r2SCAN gives Sr substituting for Ca in CaAuIn2 [Cmcm] (1 in 8) an electronic DOS in a window of about ±0.4 eV centered on the Fermi energy of 0.307 states/eV per atom.
optB86b-vdW gives Ti_V in VRuRhZn [F-43m] (1 out of 8) an electronic DOS in a window of about ±0.4 eV centered on the Fermi energy of 0.308 states/eV per atom.